Computed values

compound & symmetry & system & method & remark & ⁴⁷Ti anisotropic hyperfine coupling b (A∥ = a + 2b) [MHz] \\
\hline
o-hafnia & Pca2$_{1}$ & ($\mathrm{Ti_{Hf}}$–$\mathrm{C_{O}}$) defect complex, charge +1, spin 1/2, on the O site with 3 Hf at a mean 2.10 Å, about C1 symmetry, nucleus: Ti with 6 O at 1.92 to 2.20 Å and 1 C at 1.94 Å, part of the defect, 1.94 Å from the atom with the most spin & DFT-HSE06 & transition-metal guests' couplings missed their lab check; this charge is never the stable one; the electron may be partly the host's own; the orbital term is left out, and may be large & -3.70 \\
MgO & Fm-3m & F on O's site next to Ti on Mg's site, charge 0, spin 3/2, about Cs symmetry, nucleus: Ti with 5 O at 2.22 to 2.23 Å and 1 F at 2.28 Å, part of the defect and with the most spin & PBEsol on HSE06 geometries & transition-metal guests' couplings missed their lab check; the orbital term is left out, and may be large & -0.69 \\